Calculated properties

Task: estimate the PET-OMat-S (machine-learned potential) result for the Zr-Pd-In compound Zr6PdIn [No. 139] (remark: without LO-TO splitting).
Answer: highest zone-center phonon 202 cm-1

Q: What does GGA-PBEsol give for the Fe-Pt-Pd compound Fe3PtPd2 [No. 47]?
A: The lattice constant a is 2.676 Å, the lattice constant b is 3.709 Å, the lattice constant c is 8.028 Å, the density is 11.99 g/cm³, the mean distance to the nearest neighbour is 2.642 Å and the shortest distance between two atoms is 2.639 Å.

Task: estimate the r2SCAN+D3(BJ) result for a neutral Se-on-S antisite (next to 2 Ta and 1 W) in Ta3WS6Se2 [Imm2] (24-atom cell).
Answer: mean outward shift of the defect site's first shell of neighbours 0.050 Å and largest shift of a host atom 0.061 Å

Task: estimate the OFR2 result for a (101)-oriented surface of Ta-Pt compound TaPt4 [No. 87] (slab thickness = 13.3 Å).
Answer: density of states within about 0.2 eV of the Fermi level 0.809 states/eV per atom

Q: What does HISS+SOC give for a (100)-oriented surface of TaGeSb [No. 129] (slab thickness = 5.6 Å) (remark: doubtful: it includes the strain energy of another functional's geometry)?
A: The surface energy is 1.83 J/m2.

Q: What does GGA-PBEsol give for calcium wolframate [No. 88]?
A: The calculated widest gap near the Fermi level is 4.128 eV and the calculated gap between filled and empty levels is 4.128 eV.

Task: estimate the HSE result for AgAlSTe [No. 9].
Answer: formation energy -0.67 eV/atom

Task: estimate the r2SCAN+SOC result for the (100) surface of CaAuGa [C2/m] (7.7 Å film).
Answer: density of states within about 0.2 eV of the Fermi level 0.611 states/eV per atom